Simulation summary

Task: estimate the DFT-r2SCAN result for Sm3FeAlS7 (P63).
Answer: largest altermagnetic splitting 0.10 eV, mean altermagnetic splitting 0.018 eV and lead of the best altermagnetic order over the best other 0.0 meV per magnetic atom